Calculated properties

polar orthorhombic (Pca21) Hf$_{0.5}$Zr$_{0.5}$O$_2$ with La on 6.25% of the cation sites and compensating vacancies on 1.56% of the O sites ((111) layer under equibiaxial strain of -2%, one Hf$_{15}$Zr$_{15}$La$_2$O$_{63}$ special quasi-random cell, domain-wall-free switching with interchange of spacer and polar sublayers) was studied in LDA (remark: not checked against measurements), where its energy of the polarization-reversed state with respect to the starting state, for a fixed dopant arrangement equals 33.4 meV per formula unit and its spontaneous polarization P$_s$ (half the switched charge along c) equals 53.9 μC cm⁻².

Sc-substituted wurtzite AlN (37.5% cation-site substitution) (stress-free, single Al$_{30}$Sc$_{18}$N$_{48}$ special quasirandom structure, collective polarization reversal through the hexagonal-BN-like intermediate) was studied in LDA (remark: not checked against measurements), where its energy of the polarization-reversed state with respect to the starting state, for a fixed dopant arrangement equals -0.5 meV per formula unit.